Calculated properties

| Crystal | Space group | Case | Theory | Result |
|---|---|---|---|---|
| monoclinic FeMnO3 | P21/m, no. 11 | at 12 GPa | DFT-PBEsol | mean atomic volume 9 Å³/atom |
| YScAu2Sn2 | P3m1 | - | PET-MAD-S 1.6 (machine-learned potential) | Hill-averaged shear modulus GH 41.88 GPa; Hill Young's modulus EH 107.4 GPa; elastic stiffness coefficient c11 155.4 GPa; elastic stiffness coefficient c12 87.95 GPa; elastic stiffness coefficient c13 39.98 GPa; elastic stiffness coefficient c33 116.7 GPa |